Simulation summary

formula; symmetry; case; method; computed band-gap energy [eV]
PtCo6Ge4; P3m1, trigonal; +3% biaxial strain in the (0001) plane, other dimensions held; HSE06; 0.00